formula & symmetry & theory & remark & K/μ & longitudinal wave velocity [km s⁻¹] & transverse speed of sound [km s⁻¹] & v$_{m}$ [km s⁻¹] & Debye temperature (Θ$_{D}$) [K] & κ$_{ph}$,min [W/m-K] \\
\hline
BaZr$_{2}$Bi$_{2}$ & I4/mmm & r2SCAN+rVV10 & metallic, and in good metals electrons carry most of the heat & 2.00 & 3.26 & 1.79 & 1.99 & 188 & 0.38 \\
MgMoO4 & P2/c & r2SCAN & - & 3.40 & 6.58 & 3.03 & 3.41 & 441 & 1.3 \\
C$_{11}$H$_{11}$ClN$_{2}$O$_{3}$ & P-1 & r2SCAN+rVV10 & - & 3.20 & 3.62 & 1.70 & 1.91 & 269 & 0.87 \\
Ti$_{3}$RuPd$_{4}$ & P4/mmm & r2SCAN & metallic, and in good metals electrons carry most of the heat & 3.04 & 5.43 & 2.60 & 2.92 & 352 & 0.97 \\
AgNbS$_{3}$ & P-1 & r2SCAN+rVV10 & - & 2.27 & 3.71 & 1.95 & 2.18 & 244 & 0.59 \\
Cu$_{2}$CdSiTe$_{2}$S$_{2}$ & Fmm2 & r2SCAN & - & 2.49 & 4.28 & 2.19 & 2.45 & 256 & 0.59 \\
SmCu4Al8 & I4/mmm & r2SCAN & metallic, and in good metals electrons carry most of the heat & 1.54 & 6.34 & 3.74 & 4.14 & 499 & 1.3 \\
Sr2Ir4GaSi3 & P-4m2 & r2SCAN & metallic, and in good metals electrons carry most of the heat & 2.40 & 4.75 & 2.46 & 2.75 & 314 & 0.79 \\
La$_{4}$GeAs$_{2}$S & P2/m & r2SCAN+rVV10 & metallic, and in good metals electrons carry most of the heat & 1.68 & 4.63 & 2.67 & 2.97 & 288 & 0.59 \\
Pd4Si & Fdd2 & r2SCAN & metallic, and in good metals electrons carry most of the heat & 6.74 & 4.37 & 1.54 & 1.75 & 210 & 0.67 \\
CaIr$_{2}$Ga$_{2}$ & P4/nmm & r2SCAN & metallic, and in good metals electrons carry most of the heat & 3.77 & 4.18 & 1.85 & 2.09 & 237 & 0.63 \\
SrAg$_{2}$SnSe$_{4}$ & I222 & r2SCAN+rVV10 & - & 2.83 & 3.19 & 1.56 & 1.76 & 175 & 0.40 \\